Calculated properties

1. ZnCu3S4 in P-43m: GGA-PBEsol (remark: doubtful) mixing energy relative to ZnS and CuS in the F-43m structure 34.22 meV/atom